First-principles data

HSE06+D3(BJ)//r2SCAN+rVV10 predicts that an isolated Fe atom adsorbed on bare α-SiO2(0001) terminated by Si–O–Si siloxane bridges (remark: the same calculation in r2SCAN+rVV10 missed its lab check on metal adatoms) has an adatom adsorption energy E_ads (gas-phase atom as zero, negative if bound) of -0.153 eV.
HSE06 on r2SCAN+rVV10 geometries gives CaO:Sr (rock salt, 4 Sr_Ca in 16 f.u.) (one quasi-random realization, no residual stress) (remark: not checked against measurements) an E − E(0.75 rock-salt CaO + 0.25 rock-salt SrO) of 51.3 meV per formula unit.
harmonic transition-state theory on r2SCAN+rVV10//rev-vdW-DF2 gives the reaction CH3I* → CH3* + I* on Si-terminated HfSi(210) (axes b < c < a) (remark: the same calculation in rev-vdW-DF2 missed its lab check on barriers) a log₁₀ of the forward rate constant k_f (s⁻¹) at 200 °C of 5.4, a log₁₀ of the forward rate constant k_f (s⁻¹) at 300 °C of 6.6, a log₁₀ of the forward rate constant k_f (s⁻¹) at 400 °C of 7.5, a log10 of the reverse reaction rate per site in s⁻¹ at unit coverages and 300 °C of -2.2 and a log10 of the reactive sticking probability at 300 °C of -0.2.
rev-vdW-DF2 gives an ordered monolayer of the phosphonic acid C4H11O3P (R-PO(OH)2 → RPO3H* + ½ H2, R = butyl) on bare Al(111) (remark: this kind of calculation missed its lab check) a coverage Γ of lowest E per molecule (tested at 3.63, 4.15 and 4.84) of 4.15 molecules/nm².
PBE0-D3(BJ)/SMD//B3LYP-D4 gives the reaction of Si(OH)3–OSi(OH)3 (model compound for SiO2) with H3PO4 and the H3O⁺ ion that cleaves the Si–O linkage in water (3 additional explicit water molecules, 1 M preassociated etchant, alternative associative pathway, not the lowest path found) (remark: this method missed its lab check) a Gibbs free energy barrier at 25 °C (largest rise from the reactants or any preceding minimum) of 74.1 kJ mol⁻¹.
r2SCAN gives the F_i–Ca_Hf pair in m-HfO2 (overall spin moment 1 μB when the defect charge is -2, 0 μB when it is -3, metastable arrangement when it is -2) (remark: one charge is never the lowest (negative U); such values missed their lab check) an effective phonon energy ħΩ in charge state -2, along the -2/-3 configuration coordinate of 29 meV, a relaxation energy in charge state -3, from the equilibrium geometry of charge state -2 of 1.59 eV, a Huang–Rhys factor S for relaxation in charge state -3 from the geometry of charge state -2 of 45, an effective phonon energy ħΩ in charge state -3, along the -2/-3 configuration coordinate of 32 meV and an emission FWHM at 0 K for electron capture in charge state -2 of 0.62 eV.
HSE06 predicts that Cu substituting for B in cubic boron nitride (total magnetization (μB): 2 for q = 0, 1 for q = -1, metastable minimum for q = 0) has a mass-weighted atomic displacement between the relaxed 0 and -1 charge states of 0.78 amu^½ Å and a maximum ionic displacement between the 0 and -1 charge states of 0.07 Å.
rev-vdW-DF2 gives the band of the antisymmetric C-H stretch of CH3 bonded to Ru (2 modes per cell) at the reacting site after the step InMe3 → InMe2* + Me* on (2×2)-O/Ru(0001), 0.25 ML in hcp hollow sites (in-plane cell area of 1.0 nm²) (remark: the product may have lower forms) an avg. bond length (stretching bonds) of 1.105 Å.